We ran HSE06 on tetragonal CoNi$_2$Ga (No. 123) and found that its net magnetic moment is 0.71 μB per atom.
We ran PBEsol on tetragonal CaAg$_2$CuF$_8$ (No. 82) (keeping the BaAg$_2$CuF$_8$ lattice) and found that its net magnetic moment is 0.03 μB per atom.
When tetragonal Ti$_3$Cu$_4$ (No. 139) is calculated with r2SCAN, the net magnetic moment is 0.07 μB per atom.
When orthorhombic Mn$_3$PdNi$_4$ (No. 25) is calculated with HSE06 (remark: not the ground state), the net magnetic moment is 1.85 μB per atom.
We ran PBEsol on trigonal VTi$_2$Si$_2$C$_5$ (No. 156) and found that its net magnetic moment is 0.01 μB per atom.
When MnAl3 (P42/mnm) is calculated with PBEsol+SOC, the net magnetic moment is 0.25 μB per atom.
We ran PBEsol on AlCoSrO6 (#163) (remark: doubtful: two programs disagree under PBEsol) and found that its net magnetic moment is 0.44 μB per atom.
We ran r2SCAN on tetragonal Hf$_3$Co$_2$Cu$_2$ (No. 139) (at p = 3 GPa) (remark: doubtful: two programs disagree under PBEsol) and found that its net magnetic moment is 0.28 μB per atom.
When Cr2In2C (P63/mmc) is calculated with TM, the net magnetic moment is 0.13 μB per atom.
We ran HLE17 on MnHgI2 (C2/m) and found that its net magnetic moment is 0.00 μB per atom.
We ran MS2 on TiMnPt2 (P4/mmm) (remark: doubtful) and found that its net magnetic moment is 0.71 μB per atom.
We ran LDA on rhombohedral RbOsBr$_6$ (No. 166) (at p = 1 GPa) and found that its net magnetic moment is 0.30 μB per atom.